Computed values

Within learned potential, on a structure that it relaxed and DFT didn't, the (0 0 1) facet of erbium manganese silicide ErMn₂Si₂ (space group I4/mmm, tetragonal) (slab: large) is found to have a machine-learning force field (MLFF) adsorption energy ΔE_ads of N at a geometry relaxed only with the MLFF of -1.80 eV, a machine-learning force field (MLFF) adsorption energy ΔE_ads of O at a geometry relaxed only with the MLFF of -1.93 eV and a ΔE_N* − ΔE_O* (ML potential, geometry relaxed by the same potential and not by DFT) of 0.123 eV.
Within learned potential, on a structure that it relaxed and DFT didn't, the (0 0 1) facet of scandium molybdenum oxide ScMoO₂ (space group P2/c, monoclinic) (slab: large) is found to have a machine-learning force field (MLFF) adsorption energy ΔE_ads of N at a geometry relaxed only with the MLFF of -1.63 eV, a machine-learning force field (MLFF) adsorption energy ΔE_ads of O at a geometry relaxed only with the MLFF of -1.80 eV and a ΔE_N* − ΔE_O* (ML potential, geometry relaxed by the same potential and not by DFT) of 0.17 eV.
Within learned potential, on a structure that it relaxed and DFT didn't, the (3 1 1) facet of thulium zirconium nickel arsenide TmZrNi₈As₄ (space group Cmmm, orthorhombic) is found to have a machine-learning force field (MLFF) adsorption energy ΔE_ads of N at a geometry relaxed only with the MLFF of -0.01 eV.